First-principles data

Compound; Symmetry; Case; Theory; Remark; Result
Mn13O16(PO4)2; F222; -; r²SCAN+U; -; energy of formation -2.12 eV/atom
trigonal ZrIBr; P31m, trigonal; gap: HSE06, wavelength: 589, thickness: 500; r²SCAN with independent particles and HSE06's gap, where absorption reaches 1 per μm; by direct transitions alone, 0.14 eV above the indirect gap; photon energy at which absorption reaches 1 per μm 1.23 eV
ZnAl2O4 spinel; Fd-3m; (100) surface; DFT-r2SCAN; may be polar; surface energy 2.29 J/m2
Na3Mn2P3; P21; -; DFT-r2SCAN; -; "largest atomic moment 3.76 μB; magnetisation 0.00 T"